Computed values

- AlOs₃V₂ [P4/mmm]: r2SCAN formation energy -0.48 eV atom⁻¹